Computed values

1. Zr2CI2 (P-3m1): DFT (PBEsol) Allen–Dynes logarithmic average frequency 19.9 meV, λ⟨ω²⟩ 96 meV²
2. CaPd₃ (Pm3̄m): r2SCAN meta-GGA volume 17.1 Å^3/atom
3. Ba₃CuZnSb₃ (R3): HSE06 hybrid DFT calculated VBM–CBM gap 0.72 eV
4. LiSrH2Cl (P4mm): r2SCAN meta-GGA volume 17.6 Å^3/atom
5. AgHgPS₄ (Pc): r2SCAN meta-GGA mass per unit volume 4.67 g/cm3, energy relative to the most stable decomposition products 10 meV/atom, cohesive energy per atom 2.91 eV/atom
6. NaVMoO₆ (P3): r2SCAN meta-GGA optical permittivity ε_opt 4.33, lowest optical phonon frequency ω_opt(Γ) 157 cm⁻¹, highest Γ-point phonon frequency including LO–TO splitting 899 cm⁻¹, lowest IR-active phonon frequency 157 cm⁻¹, birefringence in the static limit 3.08
7. KNa₂Zn₂Sb₄ (P4/nmm): r²SCAN, from the optical spectrum free-carrier plasma energy 5.06 eV
8. Mg5GeSb2 (R-3m): r²SCAN+rVV10 effective hole mass mh* along the direction of largest mass 1.10 mₑ, splitting between the top two valence bands at the VBM 0.25 eV, minimum energy separation to the next conduction band for states near the CBM 0.27 eV, smallest separation ΔE_min to the next band for near-edge hole states 0.16 eV, electron Fermi surface complexity factor 3.6
9. orthorhombic perovskite cadmium metastannate: r2SCAN meta-GGA directionally averaged lattice thermal conductivity κl at 300 K for a monoisotopic composition (Peierls–Boltzmann equation, r2SCAN) 4.19 W/(m K), Γ_4ph/Γ_total of heat-carrying phonons at 300 K (r2SCAN, BTE) 24 %
10. Rb₂Po₂O₅ (Pba2): r2SCAN meta-GGA formation energy from the elements -1.35 eV/atom
11. Rb₃CuSi₄ (Ama2): r2SCAN meta-GGA mass per unit volume 2.83 g/cm3, cohesive energy per atom 3.18 eV/atom
12. Mg6Ti2SiC (P3m1): r2SCAN meta-GGA volume 18.4 Å^3/atom